DFT results

Mg substituting for Ti in CaTi2O4 [Cmcm] (1 in 12) was studied in r2SCAN+rVV10, where its density of states within about 0.4 eV of the Fermi level equals 0.360 states/eV per atom.

Neutral V_{Cs} (site 2 of 2) in Cs3Li2Br5 [No. 44] (30-atom cell, from the pure elements) was studied in MACE-MPA-0 (machine-learned potential), where its defect formation energy equals 3.12 eV.